DFT results

With r2SCAN+SOC, we obtain for a (001)-oriented surface of orthorhombic TaPt [Pmma, #51] (5.0 Å film) a workfunction of 4.24 eV.
With GGA-PBEsol, we obtain for a substitutional Sn impurity at the Si site (site 2 of 2) in trigonal WTiSi2C4 [P3m1, #156] (12.5% Sn) a density of states within about 0.4 eV of the Fermi energy of 0.262 states/eV per atom.
Calculations on Bi substituting for Se in a sheet of Th2S2SeH2 (1 in 4) with GGA-PBEsol yield a ΔE_sub of 3.74 eV.
Calculations on a substitutional Pb impurity at the In site (next to 1 As and 3 P) in monoclinic In2GaP2As [Cm, #8] (1 in 12) with HSE06 hybrid DFT yield a calculated widest band gap in the vicinity of the Fermi level of 0.504 eV and a calculated E_gap (HOMO-LUMO) of 0.000 eV.
With HSE06 hybrid DFT, we obtain for Al substituting for Si in Sn3Ge8Si [P3m1] (1 in 4) a calculated E_gap (HOMO-LUMO) of 0.000 eV.
Calculations on a (110)-oriented surface of tetragonal Mn2FeAl3 [P4/mmm, #123] (6.0 Å film) with GGA-PBEsol yield a density of states within about 0.2 eV of the Fermi energy of 0.988 states/eV per atom, a DOS spin polarization near E_F of -43.25 % and a largest on-site spin moment of 2.858 μ_B.
Calculations on a substitutional N impurity at the O site (site 1 of 3) in orthorhombic Ba2Lu2O5 [Ima2, #46] (1 in 20) with r2SCAN meta-GGA yield a calculated E_gap (HOMO-LUMO) of 0.533 eV.
Calculations on monoclinic Sn3Se2S4 [Cm, #8] with rev-vdW-DF2 yield an atomic volume of 24.1 Å^3/atom.